Crystal	Symmetry	measured	Method	Result
8H-silicon carbide	-	SiC (alpha, wurtzite, P63mc): hole mass 1 m_e (300 K)	r2SCAN+rVV10	splitting between the lowest and next conduction bands at the conduction band minimum 0.21 eV; minimum VB1–VB2 splitting over states near the VBM 0.00 eV; hole effective mass in the lightest direction 1.15 m₀; effective hole mass m_h* along the direction of largest mass 1.32 m₀; magnitude of the exchange splitting of the valence band edge 0.00 eV; energy separation to the next band at the valence band maximum 0.00 eV
SrSeO3	P21/m	-	DFT (r2SCAN)	splitting between the lowest and next conduction bands at the conduction band minimum 0.82 eV; minimum VB1–VB2 splitting over states near the VBM 0.00 eV; hole effective mass in the lightest direction 1.14 m₀; effective hole mass m_h* along the direction of largest mass 5.63 m₀; magnitude of the exchange splitting of the valence band edge 0.00 eV; energy separation to the next band at the valence band maximum 0.35 eV
Ba₃In₂O₆	I4/mmm, tetragonal	-	DFT (r2SCAN)	splitting between the lowest and next conduction bands at the conduction band minimum 1.63 eV; minimum VB1–VB2 splitting over states near the VBM 0.01 eV; hole effective mass in the lightest direction 0.67 m₀; magnitude of the exchange splitting of the valence band edge 0.00 eV; energy separation to the next band at the valence band maximum 0.03 eV